DFT results

Within DFT-PBEsol, the (001) surface of alpha-cristobalite SiO2 (P41212) (7.0 Å film) is found to have an avg. NN distance rNN of 1.594 Å, a vertical distance between the film's topmost and bottommost nuclei of 6.102 Å and a shortest interatomic contact of 1.529 Å.
Measurements on SnO2 (tetragonal, P42/mnm) find a formation enthalpy of -580.7 kJ/mol (298 K). pyrite-type SnO2 (Pa-3) was studied in DFT-PBE, where its E_f equals -1.5 eV atom⁻¹.
a defect stannite zinc indium selenide(101) slab (5.1 Å film) was studied in PBE+D3, where its electron affinity χ equals 4.8 eV.
The (101) facet of BaCu2As2 (barium copper arsenide) (I4/mmm) (7.9 Å film) was studied in DFT-r2SCAN, where its specific surface energy equals 0.6 J/m^2.
The (10-10) facet of LiTlGe (lithium thallium germanide) (P6_3mc) (7.8 Å film) was studied in DFT-PBE, where its work function Φ equals 3.1 eV.
Within MACE-MPA-0 (machine-learned potential), LuScTaNbO8 (P2) is found to have a shear modulus (VRH average) of 60.57 GPa, a VRH Young's modulus of 160.5 GPa, a Γ-point frequency of the computational cell's topmost phonon branch of 784.5 cm^-1, an E_mix (ref. Sc2TaNbO8 and Lu2TaNbO8, both P2) of 2.879 meV per atom, a Hill-averaged Poisson ratio of 0.325 and a longitudinal sound velocity vl (polycrystalline) of 5.800 km s⁻¹.
Within PBE+D3(BJ), a neutral S-on-Se antisite in In2Ga2S3Se (P3m1) (under +1.5% of biaxial strain in the (0001) plane, 32-atom cell, from the pure elements) is found to have a formation enthalpy of -0.4 eV.
Within DFT-PBE, a V_Ba^0 center in barium peroxide (Immm) (under -1.6% of biaxial strain in the (100) plane, 24-atom cell, O-rich) (remark: doubtful: it includes the strain energy of another functional's geometry) is found to have a formation enthalpy of 0.6 eV.
Within DFT-PBE, a tantalum pentoxide(010) slab (Cmmm) (19.5 Å film) is found to have an ionisation energy of 5.6 eV.
Within DFT-PBE, Cd3S2Se (P3m1) is found to have a cell parameter a of 4.244 Å, a c-axis length of 10.41 Å, a mass density of 4.912 g/cm³, an avg. NN distance rNN of 2.578 Å and a shortest interatomic contact of 2.558 Å.
The (110) facet of Li-Pd-Ag-In compound LiPdAgIn (F-43m) (9.0 Å film) was studied in DFT-PBEsol, where its work function Φ equals 4.3 eV.
the Sr-Li compound SrLi3 (Fm-3m) was studied in DFT-PBE (remark: doubtful), where its orientationally averaged unscreened plasma frequency equals 4.842 eV.
As measured, bulk Mo (Im-3m) has a band gap of 0 eV (a metal, no gap). Within DFT-r2SCAN, a molybdenum(110) slab (17.9 Å film) is found to have a computed energy gap of 0.0 eV.
Within DFT-PBEsol, ordered W1.5Mo1.5BP (Amm2) is found to have a density of states within about 0.4 eV of the Fermi energy of 0.562 states/eV per atom.
Within optB88-vdW, a V_Na^0 center (site 1 of 2) in β-sodium disulfide (under +1% of biaxial strain in the (0001) plane, 32-atom cell, Na-rich) (remark: doubtful: it includes the strain energy of another functional's geometry) is found to have a formation enthalpy of 2.8 eV.
Within DFT-PBE, a Fe_Cu center in Ni-Cu-Al compound NiCuAl2 (Cm) (25% Fe) is found to have a density of states within about 0.4 eV of the Fermi energy of 0.353 states/eV per atom, an electron spin polarization in an energy window around EF of -13.16 %, a net spin magnetization integrated over the cell of 0.929 Bohr magnetons and a largest atomic spin magnetic moment of 1.151 Bohr magnetons.